Within r²SCAN+rVV10//rev-vdW-DF2, HCOOH(a) → COOH(a) + H(a) on the Ir(211) surface with a preadsorbed fluorine density of 12.8 atoms/nm² (slab area 1.09 × 10⁻¹⁴ cm² per cell) (remark: the same calculation in rev-vdW-DF2 missed its lab check on clean surfaces' barriers; the layer rearranges into a higher form than its reference, and a lower one may exist) is found to have a reaction barrier measured from the adsorbed reactant of 1.17 eV and a reverse activation energy relative to the separately adsorbed products of 1.12 eV.

Within rev-vdW-DF2, the reaction NH2N* → NH2* + N* on Rh(100) (remark: this method missed its lab check) is found to have a reaction barrier measured from the adsorbed reactant of 0.65 eV.